Computed values

[WC] BiSbSeTe2, atomically thin sheet: calculated bandgap energy = 0.69 eV
[rVV10] ScPbPBr2 (space group P-6m2, #187): mean atomic volume = 36.0 Å^3/atom
[DFT (PBEsol)] ZrMoP (space group P-62m, #189), under biaxial strain of +1.6% in the (0001) plane: lattice parameter a = 6.991 Å, cell length c = 3.376 Å, D_calc = 7.605 g/cm3, avg. NN distance rNN = 2.581 Å, shortest Zr–X distance (X in the first shell) = 2.717 Å, d_max from Zr to its first coordination shell = 2.988 Å
[SevenNet-0+D3(BJ) (machine-learned potential)] CdHgSTe (space group P3m1), -0.5% uniaxial strain along [0001] (remark: without LO-TO splitting): highest-frequency Γ mode without LO–TO splitting = 249 1/cm